Calculated properties

We ran r²SCAN on tetragonal Mg2PCl in I-42d and found that its ΔHf is -1.13 eV atom⁻¹.

When KBi(BO3)2 in R-3 is calculated with HSE06+D3, the ΔHf is -1.88 eV atom⁻¹.

When trigonal Al4Ba5Ge2O7 in P-31c is calculated with r²SCAN, the total magnetic moment per atom is 0.00 Bohr magnetons per atom.

We ran r2SCAN+U ΔSCF, scaled to measurement on Gd(CN2)F in Pnma (remark: in a strongly distorted host) and found that its estimated E_abs (Ce³⁺, lowest 4f→5d) is 3.45 eV.

When a (1 1 1) slab of tetragonal ZnPt2Ni in P4/mmm is calculated with r²SCAN, the H adsorption energy (r2SCAN) is -0.58 eV, the S adsorption energy (r2SCAN) is -1.69 eV and the hydrogen adsorption energy minus sulfur adsorption energy with the r2SCAN meta-GGA functional is 1.10 eV.

We ran r²SCAN on trigonal ZnGe2Te in P-3m1 and found that its volume per atom is 26.1 Å³ per atom.

When Pt4Bi3Sb5 in R3 is calculated with r²SCAN, the calculated density is 11.62 g/cm³, the energy relative to competing phases is 14 meV per atom, the E_coh is 3.95 eV atom⁻¹ and the DOS(EF) is 0.15 per eV per atom.

We ran r²SCAN on a (11-20) slab of rhombohedral ReAl11Ga12N24 in R3 and found that its E_surf is 1.97 J/m2.

We ran r2SCAN+rVV10 on monoclinic MoBi23Se30S6 in Cm and found that its bulk modulus B is 28 GPa.

We ran r²SCAN on rhombohedral MoAc6O12 in R-3 and found that its bulk modulus B is 117 GPa.

When the (21-30) surface of BaPt4Cu in P-6m2 is calculated with r²SCAN, the E_surf is 1.52 J/m2.

We ran r²SCAN on a neutral vacancy on the N sublattice (V_N) in tetragonal ThBe4N4 in P42/mmc and found that its ΔM_tot per vacancy is 0.00 Bohr magnetons.

When a (1 0 0) slab of monoclinic BaGe in P21/c is calculated with r²SCAN, the E_vac − E_VBM is 1.76 eV.

When a (3 2 1) slab of cubic AgNb3 in Pm-3n is calculated with r²SCAN, the E_surf is 2.22 J/m2.

When cubic Bi3Sb5O12 in I-43m is calculated with r2SCAN+rVV10, the ΔHf is -1.41 eV atom⁻¹.

When a (1 0 2) slab of tetragonal InCuBa2O3Te in P4/nmm is calculated with r²SCAN, the work function φ is 3.33 eV.

When cubic Al4Li4AsSe6Br in F-43m is calculated with r2SCAN+rVV10, the ΔHf is -1.22 eV atom⁻¹.

When orthorhombic Sn12Ge2IrTaO32 in Fmmm is calculated with HSE, the total magnetic moment per atom is 0.00 Bohr magnetons per atom.

We ran r²SCAN on L21 MnRu2Si and found that its elastic shear modulus is 144 GPa and its Young modulus is 364 GPa.

We ran r²SCAN on tetragonal MgLi2GeS4 in I-4 and found that its energy separation to the next conduction band at the CBM is 2.45 eV, its minimum splitting between the top two valence bands near the VBM is 0.03 eV, its effective hole mass mh* along the direction of smallest mass is 1.77 mₑ, its hole effective mass in the heaviest direction is 2.45 mₑ, its abs(Ev↑ − Ev↓) is 0.00 eV and its VB1–VB2 splitting at the VBM is 0.09 eV.

When the (01-12) surface of CaSe in R-3m is calculated with r²SCAN, the E_vac − E_VBM is 5.43 eV.

We ran the study of a defect (r2SCAN, against HSE06's band edges) on P on S's site in NaAgBeSiS4 in C2221 and found that its E_form (mid-gap Fermi level, growth conditions favoring the defect) is 1.40 eV.

When monoclinic Ga4Cu18Pt4Ir2Ni4C in P2/m (spin-unpolarized) is calculated with r2SCAN+rVV10, the ΔHf is -0.10 eV atom⁻¹.

When cubic OsRuWMg in F-43m is calculated with r²SCAN, the total magnetic moment per atom is 0.00 Bohr magnetons per atom.